MoSeTe (P6₃mc, #186), nanosheet, 1-layer; r²SCAN (remark: doubtful); IP: 4.87 eV
SnSb2S2Te2 (R3m), sheet, 1 layer; HSE06 (remark: doubtful); IP: 4.74 eV
ordered Si₀.₅Ge₀.₂₅Sn₀.₂₅ (R3m, #160), (112̄0) surface, H-capped slab of thickness 8.2 Å; GGA-PBEsol; IP: 4.56 eV
SnPb₃TeSSe₂, nanosheet; HSE06@PBE (remark: doubtful); IP: 4.49 eV
Pb₂SO, nanosheet; RPBE; IP: 3.72 eV
SrCdSnH₂ (P3m1, #156), (112̄0) surface, t_film = 11.9 Å; GGA-PBEsol; IP: 4.27 eV
ordered Sc₀.₅Al₀.₅N (P4/mmm, #123), (110) surface, t_film = 10.7 Å; HSE06; IP: 4.26 eV
CaH₄CdO₄ (P2/m, #10), nanosheet, 3-layer; LDA; IP: 4.79 eV
β-GaAlO₃, (001) surface, t_film = 16.5 Å; HSE06@PBE; IP: 8.15 eV
HgZn₅Te₆ (Cm, #8), (010) surface, t_film = 6.5 Å; HSE06@PBE; IP: 5.62 eV
sinoite (Si₂N₂O), (010) surface, t_film = 8.3 Å; GGA-PBEsol; IP: 6.33 eV
K₂PtH₄ (I4/mmm, #139), (100) surface, t_film = 14.2 Å; GGA-PBEsol; IP: 4.97 eV